Compound	Space group	Case	Theory	Remark	Result
orthorhombic BaAsF(001)	Cmcm	film thickness 8.7 Å	DFT-r2SCAN	doubtful	density of states within about 0.2 eV of the Fermi energy 0.277 states/eV per atom
tetragonal TiSiSb(100)	P4/nmm	film thickness 9.0 Å	r2SCAN+D3(BJ)-ATM	doubtful: the k-mesh, or the interpolation on it, may be too coarse	density of states within about 0.2 eV of the Fermi energy 0.662 states/eV per atom
Zr2CrN3	Immm	(010) surface, 4.5 Å film	DFT-r2SCAN	-	density of states within about 0.2 eV of the Fermi energy 0.208 states/eV per atom; spin polarization around the Fermi energy -52.48 %; largest on-site spin moment 3.055 Bohr magnetons
monoclinic Ca$_{3}$Pd$_{2}$As$_{4}$	C2/m	-	DFT-HSE06	-	density of states within about 0.2 eV of the Fermi energy 0.268 states/eV per atom
tetragonal TaSn$_{2}$(101)	I4/mcm	film thickness 8.6 Å	DFT-r2SCAN	-	density of states within about 0.2 eV of the Fermi energy 0.451 states/eV per atom
orthorhombic CaNiIn$_{2}$(001)	Cmcm	film thickness 15.0 Å	HSEsol	-	density of states within about 0.2 eV of the Fermi energy 0.504 states/eV per atom
tetragonal Cu$_{4}$As	I4/m	-	DFT (LDA)	-	density of states within about 0.2 eV of the Fermi energy 0.295 states/eV per atom
monoclinic Ta$_{3}$GeSi$_{5}$(001)	C2	film thickness 13.2 Å	DFT-r2SCAN	-	density of states within about 0.2 eV of the Fermi energy 0.511 states/eV per atom
tetragonal VPd$_{7}$(100)	I4/mmm	film thickness 9.7 Å	DFT-r2SCAN	doubtful	density of states within about 0.2 eV of the Fermi energy 0.891 states/eV per atom; spin polarization around the Fermi energy 9.33 %; largest on-site spin moment 1.903 Bohr magnetons
monoclinic RhIr$_{2}$Te$_{6}$	C2/m	-	TASK	-	density of states within about 0.2 eV of the Fermi energy 0.213 states/eV per atom
monoclinic Ca$_{2}$Pd$_{2}$In$_{3}$(100)	C2/m	film thickness 9.5 Å	DFT-HSE06	-	density of states within about 0.2 eV of the Fermi energy 0.434 states/eV per atom
orthorhombic Ti$_{2}$TaSi$_{6}$(001)	C222	film thickness 19.6 Å	DFT-r2SCAN	-	density of states within about 0.2 eV of the Fermi energy 0.397 states/eV per atom
Fe2GeSi	P4/mmm	-	DFT (LDA)	-	density of states within about 0.2 eV of the Fermi energy 0.327 states/eV per atom
BaPdInSn$_{2}$	-	(100) slab, film thickness ~10 Å, plane indexed on the ordered lattice	DFT-PBEsol	-	density of states within about 0.2 eV of the Fermi energy 0.610 states/eV per atom
tetragonal Ni$_{3}$CuAl$_{2}$(110)	P4/mmm	film thickness 4.1 Å	r2SCAN+rVV10	-	density of states within about 0.2 eV of the Fermi energy 0.512 states/eV per atom
Hf2AsP	R3m	(11-20) surface, 10.9 Å film	DFT-HSE06	-	density of states within about 0.2 eV of the Fermi energy 0.336 states/eV per atom